DFT results

| formula | symmetry | functional | result |
|---|---|---|---|
| AuSb2 | P-3m1 | r2SCAN+rVV10 | ε2 at 0.5 eV excluding the intraband (Drude) term 65; ε2 at 0.75 eV excluding the intraband (Drude) term 66; ε2 at 1 eV excluding the intraband (Drude) term 61; ε2 at 1.25 eV excluding the intraband (Drude) term 52; ε2 at 1.5 eV excluding the intraband (Drude) term 44; ε2 at 2 eV excluding the intraband (Drude) term 19 |
| Ti5Si2Te2 | Cmce | r²SCAN | ε2 at 0.5 eV excluding the intraband (Drude) term 88; ε2 at 0.75 eV excluding the intraband (Drude) term 51; ε2 at 1 eV excluding the intraband (Drude) term 40; ε2 at 1.25 eV excluding the intraband (Drude) term 28; ε2 at 1.5 eV excluding the intraband (Drude) term 21; ε2 at 2 eV excluding the intraband (Drude) term 15 |
| RhZn7 | Fm-3m | r²SCAN | ε2 at 3 eV excluding the intraband (Drude) term 19; ε2 at 5 eV excluding the intraband (Drude) term 6.8 |
| Ti2WFe5B2 | P4/mbm | r²SCAN | ε2 at 3 eV excluding the intraband (Drude) term 24; ε2 at 5 eV excluding the intraband (Drude) term 11 |
| LaGeSi | Imma | r²SCAN | ε2 at 3 eV excluding the intraband (Drude) term 15; ε2 at 5 eV excluding the intraband (Drude) term 9.3 |
| Ca2Pt3AgZn4 | P-4m2 | r²SCAN | ε2 at 0.5 eV excluding the intraband (Drude) term 82; ε2 at 0.75 eV excluding the intraband (Drude) term 75; ε2 at 1 eV excluding the intraband (Drude) term 41; ε2 at 1.25 eV excluding the intraband (Drude) term 25; ε2 at 1.5 eV excluding the intraband (Drude) term 21; ε2 at 2 eV excluding the intraband (Drude) term 16 |
| HfZrNb2 | Cmm2 | r²SCAN | ε2 at 3 eV excluding the intraband (Drude) term 15; ε2 at 5 eV excluding the intraband (Drude) term 13 |
| RuPdAl2 | Fm-3m | r²SCAN | ε2 at 0.5 eV excluding the intraband (Drude) term 34; ε2 at 0.75 eV excluding the intraband (Drude) term 31; ε2 at 1 eV excluding the intraband (Drude) term 24; ε2 at 1.25 eV excluding the intraband (Drude) term 21; ε2 at 1.5 eV excluding the intraband (Drude) term 19; ε2 at 2 eV excluding the intraband (Drude) term 14 |
| Y2RhTe | R3m | r2SCAN+rVV10 | ε2 at 0.5 eV excluding the intraband (Drude) term 0.05; ε2 at 0.75 eV excluding the intraband (Drude) term 3.7; ε2 at 1 eV excluding the intraband (Drude) term 7.6; ε2 at 1.25 eV excluding the intraband (Drude) term 13; ε2 at 1.5 eV excluding the intraband (Drude) term 16; ε2 at 2 eV excluding the intraband (Drude) term 9.6 |
| CaRu2Si2 | I4/mmm | r²SCAN | ε2 at 3 eV excluding the intraband (Drude) term 9.7; ε2 at 5 eV excluding the intraband (Drude) term 8.6 |
| LaPd8Au4 | I4/mmm | r²SCAN | ε2 at 0.5 eV excluding the intraband (Drude) term 65; ε2 at 0.75 eV excluding the intraband (Drude) term 41; ε2 at 1 eV excluding the intraband (Drude) term 34; ε2 at 1.25 eV excluding the intraband (Drude) term 28; ε2 at 1.5 eV excluding the intraband (Drude) term 25; ε2 at 2 eV excluding the intraband (Drude) term 20 |
| Mg2GaAl | P21/m | r²SCAN | ε2 at 0.5 eV excluding the intraband (Drude) term 18; ε2 at 0.75 eV excluding the intraband (Drude) term 9.5; ε2 at 1 eV excluding the intraband (Drude) term 8.0; ε2 at 1.25 eV excluding the intraband (Drude) term 8.6; ε2 at 1.5 eV excluding the intraband (Drude) term 13; ε2 at 2 eV excluding the intraband (Drude) term 44 |
| Y6RhAg5 | Cmmm | r²SCAN | ε2 at 3 eV excluding the intraband (Drude) term 6.9; ε2 at 5 eV excluding the intraband (Drude) term 7.3 |
| Sr3GaAl3 | C2/m | r²SCAN | ε2 at 3 eV excluding the intraband (Drude) term 11; ε2 at 5 eV excluding the intraband (Drude) term 4.6 |
| Pd6Cu5In | Cmmm | r²SCAN | ε2 at 3 eV excluding the intraband (Drude) term 9.5; ε2 at 5 eV excluding the intraband (Drude) term 5.6 |
| Y3ZnAl3Sn2 | P-62m | r²SCAN | ε2 at 3 eV excluding the intraband (Drude) term 19; ε2 at 5 eV excluding the intraband (Drude) term 5.8 |